Calculated properties

Crystal & Symmetry & Case & Theory & Remark & Near-Fermi-level density of states (DOS, window half-width ≈ 0.2 eV) [states/eV per atom] \\
\hline
AuZn$_{2}$Ga & P4/mmm & (110)-oriented surface, 7.4 Å film & HSE12 & doubtful & 0.226 \\